We ran DFT (r2SCAN) on orthorhombic CuTcO4 [Cmcm] and found that its mean specific surface energy of the Wulff polyhedron is 0.28 J m⁻², its percentage area of the main crystallographic form in the equilibrium habit is 47 %, its flatness of the equilibrium crystal habit is 1.1, its elongation ratio of the Wulff shape is 1.16, its Wulff shape sphericity Ψ is 0.93 and its formation energy at a particle size of 5 nm is -1.258 eV per atom.
We ran DFT (r2SCAN) on tetragonal Ga3BAs4 [I-42m] and found that its magnetic moment is 0.00 μ_B/atom.